Simulation summary

Task: estimate the DFT-r2SCAN result for IrOs<sub>3</sub>Hf<sub>4</sub> (Im-3m).
Answer: ρ 17.94 g/cm^3, decomposition energy ΔE<sub>d</sub> (compound minus competing phases) 41 meV/atom, cohesive energy of the solid 7.94 eV/atom and density of states at the Fermi level 0.47 per eV per atom

Task: estimate the DFT-r2SCAN result for the (100) surface of AlTa4Te8 (F-43m).
Answer: ionization potential 4.7 eV

Q: What does DFT-r2SCAN give for In<sub>3</sub>ScS<sub>6</sub> (R3)?
A: The E<sub>form</sub> is -1.1 eV/atom.

Q: What does r²SCAN+rVV10 give for La<sub>3</sub>SrTe<sub>4</sub> (Cmmm)?
A: The E<sub>form</sub> is -1.9 eV/atom.

Task: estimate the DFT-r2SCAN result for the (210) surface of LaMg4Ag2 (P42/mnm).
Answer: surface energy per unit area 0.9 J m⁻²

Task: estimate the r²SCAN, from the Fermi surface result for hexagonal WC (P-6m2).
Answer: mean plasma energy ħω_p 3.16 eV

Q: What does a fit to the RPA's screening (on r²SCAN's bands) give for AlCdSbTe (Pca2<sub>1</sub>)?
A: The screening parameter μ is 1.12 Å⁻¹.

Q: What does DFT-r2SCAN give for LaPN<sub>2</sub> (C2/c)?
A: The r2SCAN phonon thermal conductivity in the a direction at 300 K from Boltzmann transport theory is 5.27 W/m·K, the b-axis lattice thermal conductivity at 300 K from the Boltzmann transport equation with r2SCAN is 4.25 W/m·K, the κ<sub>L</sub> along c at 300 K (r2SCAN-BTE) is 5.92 W/m·K, the thermal-conductivity-weighted median phonon mean free path at 300 K from r2SCAN BTE calculations is 26.6 nm, the directionally averaged lattice thermal conductivity κ<sub>l</sub> at 300 K for a monoisotopic composition (Peierls–Boltzmann equation, r2SCAN) is 4.88 W/m·K and the Γ<sub>4ph</sub>/Γ<sub>total</sub> of heat-carrying phonons at 300 K (r2SCAN, BTE) is 20.6 %.